Calculated properties

ωB97M-V//ωB97X-D3(BJ) run on gaseous PtMe2(cod), name: (1,5-cyclooctadiene)dimethylplatinum (remark: not checked against measurements) finished: IP_vert = 7.82 eV, adiabatic ionization potential = 7.60 eV
one-shot HSE06 on r2SCAN+rVV10 orbitals and geometries run on a free-standing (100) film of 6 cation layers cut from rutile (P42/mnm) TiO2, 2×2 cell, with 3 H2O taken up on each face per 54 Å² cell (remark: not checked against measurements; sensitive to the arrangement of H; one-shot gaps come out too wide in this compound; the k-mesh can miss a band edge) finished: χ (mean of both faces) = 3.25 eV, computed band gap (counting any surface states) = 4.1 eV
transition-state theory on optB88-vdW//r2SCAN+rVV10 run on pristine (100) surface of TiN, reaction [C2H6N]* + Ru(EtCp)(dmpd) → dmpd* + [C2H6N]Ru(EtCp) (Ru(EtCp)(dmpd) = (2,4-dimethylpentadienyl)(ethylcyclopentadienyl)ruthenium) at a full inhibitor layer of bis(dimethylamino)dimethylsilane (bound by SiMe2(NMe2)2 → SiC4H12N* + C2H6N*; 1.1 per nm²), 1.78 nm² cell, gas at 10 Pa (remark: not checked against measurements; a higher saddle may lie on the way; a structure isn't fully relaxed; an upper limit; from a constrained structure, not a true saddle; the true top may be higher; with estimated vibrations) finished: log10 γ (γ = reaction probability per collision) at 250 °C = -34.3
ωB97X-D3(BJ) run on the product complex of the gas-phase ligand exchange TiCpCl3 + Al(CH3)3 → Ti(CH3)CpCl2 + Al(CH3)2Cl, singlet finished: entropy minus the summed entropies of the isolated reactants, all at 1 bar and 298 K = -206.2 J/(mol K), r_Cl–Al (extra reactant–reactant bond) = 2.28 Å, Mayer bond index of the additional Cl–Al bond joining the two reactants = 0.59, overall charge on the first reactant's atoms by Hirshfeld (stockholder) partitioning = 0.08 e
transition-state theory on rev-vdW-DF2//r2SCAN+rVV10 run on β-Si3N4(0001) with a NH2 coverage of 6.0 nm⁻² and a NH coverage of 6.0 nm⁻², etch step (*N)2Si(OH)2 + H2O(g) → (*N)Si(OH)3 + *NH (H2O breaking the Si-N back bond; once the site has reacted with 1 H2O; the site also has a dative bond to *NH2), 1.50 nm² cell (remark: r2SCAN+rVV10 missed its lab check on barriers; a higher saddle may lie on the way; a lower path may exist) finished: common logarithm of the reaction frequency per free site in s⁻¹ at 25 °C, gas supplied at 1 Torr = -9.3, common logarithm of the reaction frequency per free site in s⁻¹ at 250 °C, gas supplied at 1 Torr = -4.6, common logarithm of the reaction frequency per free site in s⁻¹ at 600 °C, gas supplied at 1 Torr = -2.0, log10 of the rate constant (s⁻¹) from the adsorbed state at 25 °C = -7.3, log10 of the rate constant (s⁻¹) from the adsorbed state at 250 °C = 0.9, log10 of the rate constant (s⁻¹) from the adsorbed state at 600 °C = 5.2
PBE0-D3(BJ)//ωB97X-D3(BJ) run on the gas-phase dissociative electron attachment e⁻ + SiHFCl2 → SiHCl2 + F⁻ (remark: not checked against measurements) finished: thermodynamic threshold energy at 0 K = 3.15 eV
r2SCAN+rVV10 run on HfCp(NMe2)3 adsorbed on Si(100)-(2×1), with one F on each dimer atom, coverage 0.85 per nm², intact (remark: not checked against measurements; partly dissociated, with a bond stretched by over 18%; at best metastable, as a reacted form is lower in r2SCAN+rVV10) finished: adsorption energy (negative if bound) = -1.25 eV
r2SCAN ΔSCF run on monoclinic HfO2 (space group P2_1/c), Ir in an interstitial position, charge -1, atom: Hf with 7 O at 2.05 to 2.37 Å and 1 Ir at 2.63 Å, 2.6 Å from the defect (remark: such values missed their lab check, which had only other elements; the frozen core may make Hf's shifts 10 to 20% too large; less sure, as charge may have moved towards the hole) finished: EB(Hf 4f) − EB(Hf 4f, perfect crystal) = -0.76 eV, core-hole screening component of the hafnium 4f XPS chemical shift vs. the defect-free crystal = -0.32 eV
ωB97M-V//ωB97X-D3(BJ) run on the gas-phase dissociative ionization e⁻ + HfOCl → HfCl + O⁺ + 2 e⁻ (remark: not checked against measurements) finished: thermodynamic threshold energy at 0 K = 21.09 eV
r2SCAN+rVV10 run on clean Si(001)-2×1, with one P atom in the nearest like top site that isn't bonded to the site, reaction GeH4(g) → GeH3* + H* (dissociative adsorption) at the two atoms of one dimer (bare Si and bare Si), 2.36 nm² cell (remark: this method missed its lab check on barriers) finished: activation barrier relative to the adsorbed state = 0.32 eV, relative energy of the transition state (zero = separated reactants) = -0.08 eV, reverse activation energy = 2.37 eV
DFT-r2SCAN run on amorphous indium zinc oxide with an atomic In:Zn ratio of 1:3, O atom (bonded to 4 Zn; 2.95 Å from the defect) at an O vacancy holding one H (charge +1; as H on metal; the missing O was bonded to 1 In and 3 Zn; nearest metals Zn at 1.9 Å, Zn at 2.0 Å, In at 2.3 Å, Zn at 2.4 Å and Zn at 3.1 Å) (remark: not checked against measurements; a learned potential made the glass; without the cell's charged background, about 0.2 eV higher per unit of positive charge; with the core hole its sign may differ) finished: O 1s BE shift (initial state only) vs. mean O BE of the defect-free film = -0.04 eV, initial-state O 1s core-level binding energy shift relative to the same atom in the defect-free structure = 0.01 eV
CCSD(T) with measured sublimation enthalpies run on reaction MoH2Cp2(g) + 5 N2H4(g) → Mo(s) + 10 HCN(g) + 11 H2(g) finished: ΔH_rxn(298 K) = 5.69 eV
HSE06 on r2SCAN+rVV10 geometries run on 180° domain wall on the (11-20) plane in wurtzite Zn0.750Mg0.250O, the armchair inversion boundary, one random arrangement of 240 sites (remark: not checked against measurements) finished: DW energy = 156 mJ/m², mean barrier for sideways motion of the flat domain wall by one step = 119 mJ/m²
r2SCAN ΔSCF on r2SCAN+rVV10 geometries run on adsorbate-free W (110) facet, C atom (in C8H23N4Ti; bonded to 3 H and N; one of 6 alike) of reacted Ti(NMe2)4 (split into C8H23N4Ti (on W) and H (on W)), coverage 0.88 per nm² (remark: its lab check passed, but had no case like this; other products may be lower; the hole is probably overscreened in this small cell; a charge-transfer final state, so the main line may lie higher) finished: C 1s core-level binding energy relative to EF (calibrated against one experimental peak) = 286.45 eV
DFT-HSE06 run on wurtzite ZnO with Li on 25% of the cation sites and B on 25% of the cation sites, stress-free, one quasi-random Zn24Li12B12O48 cell (remark: not checked against measurements) finished: unit-cell edge length a = 3.094 Å, lattice parameter c = 4.977 Å
G₀W₀@r2SCAN + r2SCAN+rVV10 relaxation energies run on molybdenite (MoS2) (space group P6_3/mmc), Gd on the Mo site (remark: not converged with the cell's size; the carriers may be the host's own; a doubtful quasiparticle; not checked against measurements; 4f levels left out) finished: charge-state transition level (0/-1) referenced to the VBM = 0.18 eV